Simulation summary

Co5AlCu [I4mm, tetragonal] | PBEsol | density: 8.406 g/cm³ | mean distance to the nearest neighbour: 2.425 Å | lattice constant a: 2.563 Å | lattice constant c: 23.17 Å | mean distance from the Al site to its 12 nearest neighbours: 2.505 Å
CdCu2O3 [Pmmn, orthorhombic] | PBEsol | density: 6.775 g/cm³ | mean distance to the nearest neighbour: 1.936 Å | lattice constant a: 3.970 Å | lattice constant b: 9.796 Å | lattice constant c: 3.623 Å | mean distance from the Cd site to its 8 nearest neighbours: 2.554 Å